Compound  Case  Theory  Result
gaseous BMe(NMe2)  name: (dimethylamido)(methyl)boron  ωB97M-V without VV10//ωB97X-D3(BJ)  dipole moment 1.94 D
gaseous Ni(CO)3(NMe3)  name: tricarbonyl(trimethylamine)nickel  ωB97M-V without VV10//ωB97X-D3(BJ)  dipole moment 4.22 D
gaseous CH2FCH2  name: 2-fluoroethyl radical  ωB97M-V without VV10//ωB97X-D3(BJ)  dipole moment 1.92 D
gaseous Si(CH3)(OCH3)3  -  ωB97X-D3(BJ)  dipole moment 1.27 D
an isolated pair of neutral Zn and Os atoms  lowest electronic state found, positive if the Os end is positive  scalar-relativistic r2SCAN  dipole moment (0.35 Å apart) -0.78 D; dipole moment (0.4 Å apart) 0.65 D; dipole moment (0.45 Å apart) 1.81 D; dipole moment (0.5 Å apart) 3.21 D; dipole moment (0.6 Å apart) 4.52 D; dipole moment (0.7 Å apart) 4.21 D
isolated neutral Nb–Pd atom pair  lowest electronic state found, positive if the Pd end is positive  scalar-relativistic r2SCAN  dipole moment (0.3 Å apart) 0.87 D; dipole moment (0.35 Å apart) -3.23 D; dipole moment (0.4 Å apart) -0.68 D; dipole moment (0.45 Å apart) -2.12 D; dipole moment (0.5 Å apart) -2.04 D; dipole moment (0.6 Å apart) -3.22 D
isolated neutral Si–Hf atom pair  lowest electronic state found, positive if the Hf end is positive  scalar-relativistic r2SCAN  dipole moment (2 Å apart) 2.78 D; dipole moment (2.2 Å apart) 3.29 D
gaseous Rh(C2H5)(cod)  cod: 1,5-cyclooctadiene  ωB97X-D3(BJ)  dipole moment 0.71 D
gaseous RuCp(OH)(CO)2  -  ωB97X-D3(BJ)  dipole moment 3.45 D
gaseous SiCl3(NCO)  -  PBE0-D3(BJ)  dipole moment 0.47 D; HOMO energy -9.37 eV; calculated HOMO-LUMO gap 8.73 eV; zero-point energy 52.1 kJ/mol; standard entropy at 298 K 392 J/(mol K); harmonic wavenumber of the strongest infrared band 2417 cm-1
gaseous Sn(OH)3  -  PBE0-D3(BJ)  dipole moment 1.90 D; HOMO energy -6.86 eV; calculated HOMO-LUMO gap 2.94 eV; zero-point energy 100.0 kJ/mol; standard entropy at 298 K 361 J/(mol K); harmonic wavenumber of the strongest infrared band 3885 cm-1
gaseous Mo(O)HBr3  -  PBE0-D3(BJ)  dipole moment 0.57 D; HOMO energy -8.01 eV; calculated HOMO-LUMO gap 3.27 eV; zero-point energy 37.0 kJ/mol; standard entropy at 298 K 395 J/(mol K); harmonic wavenumber of the strongest infrared band 303 cm-1
gaseous AlH(SiH3)  name: hydrido(silyl)aluminium  ωB97M-V without VV10//ωB97X-D3(BJ)  dipole moment 0.74 D
gaseous CH3CH2CH2CH2CH3  -  PBE0-D3(BJ)  dipole moment 0.09 D; HOMO energy -8.89 eV; calculated HOMO-LUMO gap 8.78 eV; zero-point energy 421.5 kJ/mol; standard entropy at 298 K 331 J/(mol K)
gaseous OsO2(OH)2  -  ωB97X-D3(BJ)  dipole moment 2.45 D
gaseous SbI2  -  PBE0-D3(BJ)  dipole moment 1.56 D; HOMO energy -6.16 eV; calculated HOMO-LUMO gap 2.69 eV; zero-point energy 2.8 kJ/mol; standard entropy at 298 K 345 J/(mol K); harmonic wavenumber of the strongest infrared band 204 cm-1